First-principles data

With HSE06 hybrid DFT, we obtain for an O atom (bonded to 2 Si at 1.64 to 1.66 Å with an angle of 163°; 3.5 Å from the defect's centre; 1.0 Å into the amorphous SiO2 from the interface at the Si face (0001) of 4H-SiC) at an O vacancy with added F (charge +1; 0.9 Å into the amorphous SiO2 from the interface at the Si face (0001) of 4H-SiC) in a stack of 4H-SiC slab with SiO₂-covered polar surfaces (remark: one small model of the interface) a q_IAO(O) in the ground state of -0.90 e.